Computed values

We ran r²SCAN on r²SCAN+rVV10 geometries on a surface O atom (bonded to Ga and In, and to Zn of the adsorbate; 0.3 Å below the adsorbate-free surface's top heavy atom) beside the adsorbed product of the step O-H* + O-ZnEt* → (O)2Zn* + C2H6 (earlier: ZnEt2 binds at O-H and loses Et as C2H6) on amorphous InGaZnO₄ surface at a coverage of 6.9 OH per nm² (surface concentration Γ = 0.86 nm⁻²) (remark: one small patch, and a learned potential made the glass; the surface is metastable, as it has a lower form; the product may have lower forms) and found that its Bader atomic charge q(O) in the electronic ground state is -1.22 e and its q_Bader(O) with the core hole (hole charge included) is -0.76 e. When the band of the scissor of CH2 bonded to C and Si (one mode per cell) at the reacting site after the step O-H* + Si(nPr)Cl3 → O-Si(nPr)Cl2* + HCl on α-cristobalite SiO2(101) with 4.9 single silanols per nm² (1.6 nm² cell) is calculated with DFT (PBEsol) (remark: not checked against measurements; the product may have lower forms), the infrared intensity I⊥ (per cell, field perpendicular to the surface plane) is 3.1 km/mol. When Sc at the Σ7 (21-30)[0001] symmetric tilt grain boundary in hcp Ru (substituting for Ru, 1.64 solute atoms per nm²) is calculated with r²SCAN + Landauer transport (remark: this method missed its lab check on pure metals' clean boundaries; may not be converged), the solute contribution to the specific grain boundary resistance is 0.143 fΩ m², the resistance-area product is 0.719 fΩ m², the R̄ is 51.3 % and the Landauer conductance per unit area is 0.7140 ×10¹⁵ S/m².